Simulation summary

We ran rev-vdW-DF2 on the elementary step AlBrCl2* + * → AlCl2* + Br* on Al3Ti(110) with Al termination and found that its TS Al···Br distance (bond cleavage) is 3.08 Å, its abs(ν_imag) at the TS, rigid slab is 48 1/cm, its net adsorbate charge at the transition state from Bader analysis is -1.37 e and its ZPE correction to E_a,fwd is -0.01 eV.
We ran rev-vdW-DF2 on the surface reaction AlBrI_ads → AlI_ads + Br_ads on Al3Sc(111), Al/Sc termination and found that its TS Al···Br distance (bond cleavage) is 3.19 Å, its abs(ν_imag) at the TS, rigid slab is 61 1/cm, its net adsorbate charge at the transition state from Bader analysis is -0.75 e and its ZPE correction to E_a,fwd is -0.01 eV.
When the formation of Al(CH3CH(CH2)CH3)Br* and Br* from Al(CH3CH(CH2)CH3)Br2* on the Al-terminated (110) facet of γ-phase TiAl is calculated with rev-vdW-DF2, the TS Al···Br distance (bond cleavage) is 3.22 Å, the abs(ν_imag) at the TS, rigid slab is 35 1/cm, the net adsorbate charge at the transition state from Bader analysis is -1.26 e and the ZPE correction to E_a,fwd is 0.00 eV.
When the elementary step AlBr3* + * → AlBr2* + Br* on Al3Ta(110) with Al termination is calculated with rev-vdW-DF2, the TS Al···Br distance (bond cleavage) is 4.97 Å, the abs(ν_imag) at the TS, rigid slab is 15 1/cm, the net adsorbate charge at the transition state from Bader analysis is -1.18 e and the ZPE correction to E_a,fwd is -0.01 eV.